Simulation summary

compound, symmetry, case, method, remark, result
beta-gallium(III) oxide, C2/m, "As_O, charge -1, on the O site with 3 Ga at 1.84 to 1.94 Å, atom: O with 4 Ga at 1.83 to 2.18 Å, 3.0 Å from the defect", PBEsol ΔSCF on r²SCAN geometries, such values missed their lab check, O 1s core-level shift relative to the same site in the perfect crystal -0.77 eV; O 1s XPS chemical shift vs. the mean of all oxygen sites in the defect-free crystal -0.66 eV
cubic indium(III) oxide, -, "(F_O–V_In) defect complex, charge -2, on the In site with 6 O at 2.18 Å, atom: O with 3 In at 2.04 to 2.13 Å, 2.4 Å from the defect", r²SCAN ΔSCF, such values missed their lab check, "binding-energy shift of the O 1s photoemission peak from its position in the defect-free material -1.53 eV; initial-state component of the oxygen 1s XPS chemical shift, referenced to the defect-free host -1.63 eV; core-hole screening component of the oxygen 1s XPS chemical shift vs. the defect-free crystal 0.10 eV"
HfZrO4, Pc, "La on Zr's site, polar orthorhombic phase, Hf and Zr in alternate (001) planes, charge -1, atom: O with 1 Hf at 2.01 Å, 1 Zr at 2.05 Å and 1 La at 2.22 Å, 2.2 Å from the defect", HSE06 ΔSCF on r²SCAN geometries, such values missed their lab check, O 1s core-level shift relative to the same site in the perfect crystal -0.43 eV; O 1s XPS chemical shift vs. the mean of all oxygen sites in the defect-free crystal -0.66 eV
amorphous InGaZnO4, -, "O atom (neighbours Ga at 1.86 Å (which has 5 O), Ga at 1.88 Å (4 O), In at 2.31 Å (4 O), In at 2.42 Å (6 O); 3.77 Å from the defect) at an O vacancy (charge 0; the missing O was bonded to 3 In and 1 Zn; nearest metals In at 1.7 Å, Zn at 1.7 Å, In at 2.3 Å, In at 2.6 Å and Ga at 3.6 Å)", r²SCAN ΔSCF, not checked against measurements; a learned potential made the glass, "O 1s chemical shift in binding energy, referenced to the average of all O sites in the defect-free film 0.27 eV"
amorphous indium gallium zinc oxide with an atomic ratio of In:Ga:Zn = 2:1:1, -, O atom (of those within 4 Å) whose 1s level changes most at an O vacancy (charge 0), r²SCAN ΔSCF, not checked against measurements; a learned potential made the glass; some sites may ionize in a larger cell; some sites include a lasting rearrangement of the glass, "mean O 1s core-level binding-energy shift over 27 sites (relative to the O mean in the defect-free film) -0.07 eV; shift in O 1s core-electron binding energy (ΔCEBE) from the O average of the film without defects, minimum of 27 sites -0.72 eV; ΔBE(O 1s) relative to the O mean in the defect-free film (max of 27 sites) 0.48 eV; 1-sigma scatter of the oxygen 1s core-electron binding energy shift (ΔCEBE) across 27 sites 0.34 eV; ΔBE(O 1s) vs. the defect-free film's O mean, avg. of the 4 sites bonded to 2 In + 1 Ga -0.12 eV; avg. ΔBE(O 1s) (5 sites bonded to 2 In + 1 Ga + 1 Zn, vs. mean O BE of the defect-free film) 0.10 eV"
amorphous Al2O3 on amorphous InGa3Zn2O8, -, "O atom (bonded to 1 H at 0.99 Å, 1 Ga at 1.96 Å, 1 Zn at 2.24 Å and 1 In at 2.47 Å; bonded to the added H; 4.0 Å into the amorphous InGa3Zn2O8 from the interface) at W on Ga's site with added H (charge +4; 2.8 Å into the amorphous InGa3Zn2O8 from the interface) in a stack", r²SCAN ΔSCF on HSE06 geometries, atoms' shifts narrowly missed their lab check; one small model of the interface; includes a wider rearrangement of the stack; a lower structure may be missing, O 1s CLS vs. the same atom with the defect absent 2.21 eV
pristine NiSi(010) in the Pnma setting with b as the smallest lattice parameter, -, "O atom (bonded to C, and to Si of the surface) of intact adsorbed acetic acid, coverage 0.89 per nm²", PBEsol ΔSCF on r²SCAN+rVV10 geometries, "not checked against measurements; the thin slab distorts; the surface is metastable, as it has a lower form; at best metastable, as a reacted form is lower", O 1s core-electron binding energy shift (ΔCEBE) relative to O bound to C in an isolated AcOH molecule once the adsorbate-free substrate's work function is added -1.78 eV
HfSiO4 layer on the (001) surface of silicon, -, O atom (bonded to 1 Si at 1.62 Å and 1 Hf at 1.97 Å with an angle of 136°; 7.4 Å into the amorphous HfSiO4 from the interface) in a stack, PBEsol ΔSCF on HSE06 geometries, atoms' shifts narrowly missed their lab check; one small model of the interface, "O 1s chemical shift from the average binding energy in the bulk-like region of the amorphous HfSiO4 0.09 eV; O 1s XPS shift (initial-state part, referenced to the average peak position inside the amorphous HfSiO4 film) 0.05 eV; final-state (relaxation) component of the O 1s chemical shift referenced to the mean peak position inside the amorphous HfSiO4 0.04 eV"
SiO2 on 4H-SiC(0001) and (000-1), -, O atom (bonded to 2 Si at 1.62 to 1.63 Å with an angle of 147°; 3.2 Å from the defect's centre; 3.8 Å into the amorphous SiO2 from the interface at the Si face (0001) of 4H-SiC) at a Si dangling bond (backed by three O) (charge 0; spin moment 1 μB; 4.6 Å into the amorphous SiO2 from the interface at the Si face (0001) of 4H-SiC) in a stack, PBEsol ΔSCF on HSE06 geometries, atoms' shifts narrowly missed their lab check; one small model of the interface; the mean of any spin-split line, O 1s chemical shift from the average binding energy in the bulk-like region of the amorphous SiO2 in the absence of the defect -0.17 eV
amorphous SiO2 with an orthorhombic Hf0.5Zr0.5O2(100) overlayer, -, "O atom (bonded to 1 Si at 1.69 Å, 1 Zr at 2.17 Å and 1 Hf at 2.24 Å; 3.7 Å from the defect's centre; 1.2 Å into the orthorhombic Hf0.5Zr0.5O2 from the interface) at an O vacancy (charge +2; 2.1 Å into the amorphous SiO2 from the interface) in a stack", HSE06 ΔSCF, atoms' shifts narrowly missed their lab check; one small model of the interface; the alloy is an ordered stand-in; includes a wider rearrangement of the stack, O 1s CLS vs. the same atom with the defect absent 0.93 eV
"Mo(110), with half a layer of O in threefold hollows (2×1)", -, "O atom (in C6H15O3Si; bonded to C and Si; one of 2 alike) of reacted Si(OEt)4 (split into C6H15O3Si (on Mo and O) and C2H5O (on Mo)), coverage 0.89 per nm²", PBEsol ΔSCF on r²SCAN+rVV10 geometries, not checked against measurements; other products may be lower; the hole is probably overscreened in this small cell, "core-level O 1s binding-energy shift (relative to O bonded to C and Si in gaseous Si(OEt)4, after adding the adsorbate-free surface's work function) 0.11 eV"
zincite (zinc(II) oxide), -, "Au_Zn, charge -1, atom: O with 3 Zn at 1.90 to 1.91 Å, 2.7 Å from the defect", r²SCAN ΔSCF, such values missed their lab check, "binding-energy shift of the O 1s photoemission peak from its position in the defect-free material -1.32 eV; initial-state component of the oxygen 1s XPS chemical shift, referenced to the defect-free host -1.21 eV; core-hole screening component of the oxygen 1s XPS chemical shift vs. the defect-free crystal -0.11 eV"